First-principles data

Mg4Ni2TiO8 [I4/mmm] by a study of an altermagnet's splitting in HSE06 (with r²SCAN+U's k-mesh correction) (remark: from a coarse k-mesh) -> mean altermagnetic spin-splitting energy calculated with the HSE06 hybrid functional 0.051 eV
NiCuF4 [P-42_1m] by a study of an altermagnet's splitting in HSE06 (with r²SCAN's k-mesh correction) (remark: from a coarse k-mesh) -> mean altermagnetic spin-splitting energy calculated with the HSE06 hybrid functional 0.035 eV